Computed values

r²SCAN gives orthorhombic ZrGeO4 (Cmmm) (biaxial ε∥ = -1.5%, (001) plane) a static relative permittivity of 23.

RPA@PBEsol gives tetragonal FeAuNi (I4mm) (remark: doubtful: it includes the strain energy of another functional's geometry) an E_form of 0.1 eV per atom.

HSE predicts that orthorhombic Cs2PdH3Cl (Amm2) has a frequency of the lowest Γ-point optical mode (negative values denote imaginary frequencies) of 44.12 1/cm.

r²SCAN gives tetragonal CaHgC4N4S4 (I-4) an E_form of -0.2 eV per atom.

HSE06+BSE gives rhombohedral ZnZrO3 (R-3) a ground-state direct-exciton binding energy of 0.594 eV, a photon energy of the first optically allowed exciton resonance of 5.143 eV and a BSE refractive index at 589 nm of 2.137.

WC gives AlB2P2As (I-4m2) (+2% biaxial strain in the (001) plane, other dimensions held) a computed bandgap energy of 0.6 eV.

HSE predicts that rhombohedral La2PtSe (R-3m) has an E_form of -1.7 eV per atom.

GGA-PBEsol gives SrPdH6 (R-3m) (-2.25% uniaxial strain along [0001]) an atomic volume of 10 A^3/atom.

PET-OMat-S (machine-learned potential) predicts that HfSn2SiO8 (I-4m2) (remark: without LO-TO splitting) has a highest optical phonon frequency at Γ of 908 1/cm.

MGGAC predicts that VMoNbS6 (Cm) (+2% biaxial strain in the (001) plane) has an average DOS within approximately ±0.2 eV of the Fermi level of 0.411 states/eV per atom.

r2SCAN+rVV10 predicts that HfSTe (P63mc) has a frequency of the lowest Γ-point optical mode (negative values denote imaginary frequencies) of 18.01 1/cm.

SevenNet-0 (machine-learned potential) predicts that L12 ZnPt3 (Pm-3m) (remark: without LO-TO splitting) has a highest optical phonon frequency at Γ of 159 1/cm.